| Crystal | Symmetry | System | Method | Remark | Magnetic moment [Bohr magnetons per atom] |
|---|---|---|---|---|---|
| titanium vanadium tin sulfide (TiVSn₂S₈) | P2/m, no. 10 | 2D slab, 2 layers | rVV10 | - | 0.01 |
| NpAsS | P4/nmm | (100) surface, 3.8 Å film | DFT (PBEsol) | - | 1.29 |
| Fe-Co-Al compound Fe₂Co₃Al | P2/m, no. 10 | - | OFR2 | - | 1.64 |
| neptunium rhodium germanide (NpRh₂Ge₂) | I4/mmm, no. 139 | (100) surface, 4.0 Å film | r2SCAN+SOC | - | 0.72 |
| Co-Pd-Ni compound Co₂Pd₃Ni₄ | C2/m, no. 12 | (001) surface, 11.0 Å film | DFT-LDA | - | 0.85 |
| Nb-Mo-Fe compound Nb₅Mo₄Fe | P4/mmm, no. 123 | (101) surface, 9.3 Å film | r2SCAN meta-GGA | - | 0.10 |
| Cs2NiBr5 | I4mm | (100) surface, 7.5 Å film | HISS | - | 0.12 |
| praseodymium thallium telluride (PrTlTe₂) | R3̄m, no. 166 | - | DFT (PBEsol) | - | 0.50 |
| dysprosium vanadate | I4₁/amd, no. 141 | - | TASK | - | 0.83 |
| Co-Cu compound CoCu₃ | P6̄m2, no. 187 | (112̄0) surface, 5.0 Å film | DFT (PBEsol) | - | 0.40 |
| Mn₂GeSe₄ | I4̄2m, no. 121 | - | MGGAC | not the ground state | 1.43 |
| Mn-Fe compound Mn₃Fe₄ | C2/m, no. 12 | - | r2SCAN meta-GGA | - | 1.75 |